With ωB97M-V//r²SCAN+rVV10, we obtain for the reaction O-H* + HfCl4 → O-HfCl3* + HCl at a full inhibitor layer of dichlorodimethylsilane (bound by SiMe2Cl2 + H* → SiC2H6Cl* + HCl; 3.3 per nm²) on amorphous HfO2 with 6.7 OH per nm² (1.19 nm² cell) (remark: not checked against measurements; one patch of a glass that a learned potential made) a ΔE‡ relative to the separated reactants of 1.17 eV, a surface reaction barrier starting from the adsorbed state of 1.99 eV, a shift of the transition-state energy by the inhibitor, inhibited less uninhibited surface, each at its best site of 2.78 eV, a ΔE, separated reactants → adsorbed products of -0.15 eV and a reaction energy between isolated reactants and isolated products of 0.10 eV. Calculations on dicobalt hexacarbonyl tert-butylacetylene adsorbed on a full inhibitor layer of (dimethylamino)trimethylsilane (bound by SiMe3(NMe2) → SiC5H14N* + ½ H2; 1.9 per nm²), less one molecule per cell, on bare ruthenium(0001) (1.57 nm² cell) with r²SCAN+rVV10 (remark: not checked against measurements) yield an adsorption energy of the intact molecule, negative when bound of -7.68 eV. With optB88-vdW//r²SCAN+rVV10, we obtain for the reaction Si-H* + SiH3Cl → Si-Cl* + SiH4 on Si₀.₅Ge₀.₅(100)-2×1 surface with one hydrogen atom bonded to each end of every dimer (1.22 nm² cell) (remark: r2SCAN+rVV10 missed its lab check on barriers; one random arrangement of the alloy) a surface reaction barrier starting from the adsorbed state of 1.59 eV and a ΔE‡ relative to the separated reactants of 1.24 eV. Calculations on MoCl5 adsorbed on a full inhibitor layer of 3-hexyne (bound by hexyne → C6H9* + ½ H2; 3.2 per nm²) on bare cubic TaN(100), distorted (1.54 nm² cell) with rev-vdW-DF2//r²SCAN+rVV10 (remark: not checked against measurements; its electronic state is in doubt; the adsorbed precursor is ionized, so this holds only at about one per cell; the ideal slab's distortion is peculiar to this cell) yield an adsorption energy of the intact molecule, negative when bound of -1.41 eV. With transition-state theory on optB88-vdW//r²SCAN+rVV10, we obtain for MoO2Cl2 adsorbed on a full inhibitor layer of aniline (bound by aniline → C6H6N* + ½ H2; 2.7 per nm²), less one molecule per cell, on bare tungsten(110) (1.48 nm² cell, gas at 10 Pa) (remark: not checked against measurements; with estimated vibrations) a log10 of the fractional coverage of physisorbed or chemisorbed intact molecules in equilibrium with the gas at 400 °C, not counting reactions of 0.0. With r²SCAN+rVV10, we obtain for H2O adsorbed on a full inhibitor layer of CF3COOH (bound by CF3COOH + OH* → C2O2F3* + H2O; 3.4 per nm²) on amorphous SiO2 with 4.1 OH per nm² (1.45 nm² cell) (remark: this method missed its lab check on layers' densities and losses; one patch of a glass that a learned potential made; the slab has a lower form) an adsorption energy of the intact molecule, negative when bound of -0.62 eV. With transition-state theory on rev-vdW-DF2//r²SCAN+rVV10, we obtain for the reaction O-H* + Ru(EtCp)(dmpd) → O-Ru(EtCp)* + Hdmpd (Ru(EtCp)(dmpd) = (2,4-dimethylpentadienyl)(ethylcyclopentadienyl)ruthenium) on amorphous WO3 with 4.1 OH per nm² (a model of tungsten's native oxide) (1.46 nm² cell, gas at 10 Pa) (remark: this method missed its lab check on sticking probabilities; a lower path may exist; one patch of a glass that a learned potential made; the saddle may be that of another motion) an Arrhenius parameter Ea for the rate constant from the adsorbed state at 250 °C of 0.25 eV, a log10[k(250 °C)/s⁻¹] for the adsorbed precursor state reacting of 10.5, a log kb (base 10, backward reaction, s⁻¹) at 250 °C of 10.3 and a lg of the reactive collision probability at the surface at 250 °C of -1.3. Calculations on the reaction [C6H6N]* + Ru(EtCp)2 → EtCp* + [C6H6N]Ru(EtCp) (Ru(EtCp)2 = bis(ethylcyclopentadienyl)ruthenium) at a full inhibitor layer of aniline (bound by aniline + OH* → C6H6N* + H2O; 3.3 per nm²), less one molecule per cell, on hydroxylated (0001) face of hexagonal La₂O₃ at an areal OH density of 10.0 nm⁻² (1.20 nm² cell, gas at 10 Pa) with transition-state theory on HSE06-D3(BJ)//r²SCAN+rVV10 (remark: not checked against measurements; from a constrained structure, not a true saddle; the constraint may raise the top; the slab has a lower form; the surface has many forms, and lower ones may exist; the true top may be higher; with estimated vibrations) yield a lg(r_net / s⁻¹) per site, competing pathways excluded, T = 150 °C of -42.3, a lg(r_net / s⁻¹) per site, competing pathways excluded, T = 250 °C of -34.5 and a lg(r_net / s⁻¹) per site, competing pathways excluded, T = 350 °C of -29.2. Calculations on Mo(CO)6 adsorbed on a full inhibitor layer of butanal (bound by butanal → C4H7O* + ½ H2; 5.6 per nm²) on TiN(100) (clean surface) (1.78 nm² cell) with transition-state theory on optB88-vdW//r²SCAN+rVV10 (remark: not checked against measurements; with estimated vibrations) yield an Arrhenius E_des for intact molecular desorption at 250 °C of 0.63 eV, a base-10 logarithm of the rate constant for desorption of the intact molecule in s⁻¹ at 150 °C of 8.9, a base-10 logarithm of the rate constant for desorption of the intact molecule in s⁻¹ at 250 °C of 10.4 and a base-10 logarithm of the rate constant for desorption of the intact molecule in s⁻¹ at 350 °C of 11.3. With rev-vdW-DF2//r²SCAN+rVV10, we obtain for the reaction Ta(NtBu)(NMe2)3 → C10H26N4Ta* + H* (by C-H scission; Ta(NtBu)(NMe2)3 = (tert-butylimido)tris(dimethylamido)tantalum) on bare copper(111) (1.48 nm² cell) (remark: not checked against measurements) a ΔE_rxn (separated reactants → adsorbed products, surface annealed) of -0.84 eV. Calculations on trimethoxy(propyl)silane adsorbed on β-Si3N4(0001) with 6.0 OH and 6.0 NH per nm² (1.50 nm² cell) with transition-state theory on HSE06-D3(BJ)//r²SCAN+rVV10 (remark: not checked against measurements; the slab has a lower form) yield an Arrhenius E_des for intact molecular desorption at 250 °C of 0.94 eV, a base-10 logarithm of the rate constant for desorption of the intact molecule in s⁻¹ at 150 °C of 8.2, a base-10 logarithm of the rate constant for desorption of the intact molecule in s⁻¹ at 250 °C of 10.4, a base-10 logarithm of the rate constant for desorption of the intact molecule in s⁻¹ at 350 °C of 11.8 and a base-10 logarithm of the rate constant for desorption of the intact molecule in s⁻¹ at 450 °C of 12.8. Calculations on H2 adsorbed on amorphous Ta2O5 with 4.7 OH per nm², carrying the product of O-H* + Ru(acac)2(CO)2 → O-Ru(acac)(CO)2* + Hacac (1.27 nm² cell) with HSE06-D3(BJ)//r²SCAN+rVV10 (remark: not checked against measurements; one patch of a glass that a learned potential made; the precursor's own reaction is doubtful; the reference surface relaxed to a lower form; the slab has a lower form) yield an adsorption energy of the intact molecule, negative when bound of -0.11 eV. With rev-vdW-DF2//r²SCAN+rVV10, we obtain for the reaction Si-H* + Hf(NEtMe)4 → Si-NEtMe* + HfH(NEtMe)3 (Hf(NEtMe)4 = tetrakis(ethylmethylamido)hafnium) on (110) face of silicon in which every outermost atom carries one hydrogen atom (1.25 nm² cell) (remark: r2SCAN+rVV10 missed its lab check on barriers; from a constrained structure, not a true saddle) a ΔE‡ relative to the separated reactants of 0.74 eV. Calculations on the reaction [C5H7O2]* + MoCl5 → Cl* + [C5H7O2]MoCl4* at a full inhibitor layer of acetylacetone (enol) (bound by Hacac + OH* → C5H7O2* + H2O; 3.6 per nm²), less one molecule per cell, on amorphous Al₂O₃ with 7.2×10¹⁴ OH/cm² (1.11 nm² cell, gas at 10 Pa) with transition-state theory on r²SCAN+rVV10 (remark: not checked against measurements; an unconfirmed saddle; one patch of a glass that a learned potential made; the slab has a lower form; with estimated vibrations) yield a log₁₀ of the Arrhenius prefactor for the surface reaction starting from the adsorbed state, in s⁻¹, at 400 °C of 12.0 and a log10[k(400 °C)/s⁻¹] for the adsorbed precursor state reacting of 0.6. Calculations on the reaction Ru(tmm)(CO)3 → Ru(tmm)(CO)2* + CO (Ru(tmm)(CO)3 = tricarbonyl(trimethylenemethane)ruthenium) at a full inhibitor layer of aniline (bound by aniline + OH* → C6H6N* + H2O; 2.7 per nm²) on amorphous MoO3 with 4.1 OH per nm² (a model of molybdenum's native oxide) (1.46 nm² cell, gas at 10 Pa) with transition-state theory on r²SCAN+rVV10 (remark: not checked against measurements; a structure isn't fully relaxed; from a constrained structure, not a true saddle; one patch of a glass that a learned potential made; with estimated vibrations) yield a lg(r_net / s⁻¹) per site, competing pathways excluded, T = 150 °C of -13.2, a lg(r_net / s⁻¹) per site, competing pathways excluded, T = 250 °C of -10.6 and a lg(r_net / s⁻¹) per site, competing pathways excluded, T = 350 °C of -8.8. Calculations on the reaction C7H15F3NSi* → CH2* + C6H13F3NSi* at a full inhibitor layer of (dimethylamino)dimethyl(3,3,3-trifluoropropyl)silane (bound by SiMe2(C2H4CF3)(NMe2) → SiC7H15NF3* + ½ H2; 2.0 per nm²) on bare Mo(110) (1.54 nm² cell) with RPBE//r²SCAN+rVV10 (remark: r2SCAN+rVV10 missed its lab check on layers' densities and losses; the reference surface relaxed to a lower form) yield an energy barrier to reaction of 0.56 eV. Calculations on the reaction C2H5O* + H2 → EtOH + H* at a full inhibitor layer of ethanol (bound by EtOH + OH* → C2H5O* + H2O; 5.7 per nm²) on wz-CoO(0001) with 5.7 bridging OH nm⁻², as a model of the native oxide on cobalt (1.40 nm² cell, gas at 10 Pa) with transition-state theory on HSE06-D3(BJ)//r²SCAN+rVV10 (remark: r2SCAN+rVV10 missed its lab check on layers' densities and losses; includes a rearrangement of the surface; the loss may only thin the layer; the reference surface relaxed to a lower form) yield a lg(r_net / s⁻¹) per site, competing pathways excluded, T = 150 °C of -6.9, a lg(r_net / s⁻¹) per site, competing pathways excluded, T = 250 °C of -4.1, a lg(r_net / s⁻¹) per site, competing pathways excluded, T = 350 °C of -2.5 and a lg(r_net / s⁻¹) per site, competing pathways excluded, T = 450 °C of -1.6. With r²SCAN+rVV10, we obtain for the reaction [C5H7O2]* + Zr(NMe2)4 → NMe2* + [C5H7O2]Zr(NMe2)3* (Zr(NMe2)4 = tetrakis(dimethylamido)zirconium) at a full inhibitor layer of acetylacetone (enol) (bound by Hacac + OH* → C5H7O2* + H2O; 3.0 per nm²) on monoclinic ZrO₂(1̄11), hydroxylated (4.5 bridging OH per nm²) (1.33 nm² cell) (remark: an unconfirmed saddle) a Zr–O distance between the reacting atoms in the transition state of 4.28 Å, a transition-state N-Zr distance of the reacting pairs, shorter of the two of 2.74 Å and a longer of the two reacting N-Zr distances at the TS of 2.83 Å. With transition-state theory on rev-vdW-DF2//r²SCAN+rVV10, we obtain for the reaction Ru(EtCp)* + H2 → RuH* + EtCpH on Cu2O(100) with 5.6 bridging OH per nm² (a model of copper's native oxide), carrying the product of O-H* + Ru(EtCp)(NC4H4) → O-Ru(EtCp)* + pyrrole (1.43 nm² cell, gas at 10 Pa) (remark: not checked against measurements; a spin crossing wasn't calculated; the precursor's own reaction is doubtful; the product can fall back, so it assumes a further step that takes 1 s; with estimated vibrations) a lg(r_net / s⁻¹) per site, competing pathways excluded, T = 150 °C of -15.0, a lg(r_net / s⁻¹) per site, competing pathways excluded, T = 250 °C of -14.3, a lg(r_net / s⁻¹) per site, competing pathways excluded, T = 350 °C of -13.6 and a lg(r_net / s⁻¹) per site, competing pathways excluded, T = 450 °C of -11.0. Calculations on the initial uptake of MoF6 with no inhibitor on clean NiAl(110) slab versus an a-Si₃N₄ slab with mixed termination (4.3 NH₂ + 4.3 NH per nm²) (precursor at 10 Pa) with transition-state theory on optB88-vdW//r²SCAN+rVV10 (no better than guessing on published processes) (remark: r2SCAN+rVV10 missed its lab check on sticking probabilities; first steps on ideal surfaces, not a film's selectivity; one patch of a glass that a learned potential made; the limits are for a further step that takes 1 s or no time; the slab has a lower form; this approach missed its lab check on selectivity; uptake on NiAl(110) may be too high) yield a lower-bound estimate of the decadic logarithm of the uptake-rate ratio of NiAl(110) to Si₃N₄ at 550 °C of 1.4 and an upper limit of the base-10 logarithm of the uptake rate on NiAl(110) relative to Si₃N₄ at 550 °C of 2.4. Calculations on the reaction [C4H9S]* + CoCp2 → C5H5* + [C4H9S]Co(C5H5) (CoCp2 = bis(cyclopentadienyl)cobalt) at a full inhibitor layer of butanethiol (bound by BuSH → C4H9S* + ½ H2; 6.1 per nm²), less one molecule per cell, on bare cobalt(0001) (1.47 nm² cell, gas at 10 Pa) with transition-state theory on rev-vdW-DF2//r²SCAN+rVV10 (remark: not checked against measurements; a structure isn't fully relaxed; an inhibitor lifts off the surface, over an unknown barrier; from a constrained structure, not a true saddle; its electronic state is in doubt; the final products' energy is unknown; with estimated vibrations) yield a lg(r_net / s⁻¹) per site, competing pathways excluded, T = 150 °C of -29.2, a lg(r_net / s⁻¹) per site, competing pathways excluded, T = 250 °C of -23.9 and a lg(r_net / s⁻¹) per site, competing pathways excluded, T = 350 °C of -20.2. Calculations on the reaction Ru(EtCp)2 → Ru(EtCp)* + EtCp* (Ru(EtCp)2 = bis(ethylcyclopentadienyl)ruthenium) at a full inhibitor layer of butanethiol (bound by BuSH + OH* → C4H9S* + H2O; 5.5 per nm²) on hydroxylated (0001) surface of wurtzite ZnO with 5.6 bridging OH groups per nm² (1.44 nm² cell, gas at 10 Pa) with transition-state theory on HSE06-D3(BJ)//r²SCAN+rVV10 (remark: not checked against measurements; from a constrained structure, not a true saddle; the polar slab has an unscreened field; with estimated vibrations) yield a log10[k(250 °C)/s⁻¹] for the adsorbed precursor state reacting of -84.3. Calculations on (1-ethyl-1,4-cyclohexadiene)(ethylbenzene)ruthenium adsorbed on bare C54-TiSi2(001) (1.57 nm² cell) with transition-state theory on rev-vdW-DF2//r²SCAN+rVV10 (remark: not checked against measurements; the adsorbed molecule has a nearly broken bond; the slab has a lower form) yield an Arrhenius E_des for intact molecular desorption at 250 °C of 3.15 eV, a base-10 logarithm of the rate constant for desorption of the intact molecule in s⁻¹ at 150 °C of -19.6, a base-10 logarithm of the rate constant for desorption of the intact molecule in s⁻¹ at 250 °C of -12.4, a base-10 logarithm of the rate constant for desorption of the intact molecule in s⁻¹ at 350 °C of -7.6 and a base-10 logarithm of the rate constant for desorption of the intact molecule in s⁻¹ at 450 °C of -4.1. With transition-state theory on r²SCAN+rVV10, we obtain for the reaction O-H* + HfCl4 → O-HfCl3* + HCl on GaN(0001), with OH on three in four of the top Ga atoms and H2O on the rest (1.05 nm² cell, gas at 10 Pa) (remark: not checked against measurements; other bonds change too; the polar slab has an unscreened field; the slab has a lower form) an Ea,des of the gaseous product at 250 °C (Arrhenius) of 0.29 eV, a log₁₀ of the Arrhenius prefactor for desorption of the gaseous reaction product, in s⁻¹, at 250 °C of 14.4 and a log10 k in s⁻¹ for the product desorption step at 250 °C of 11.7.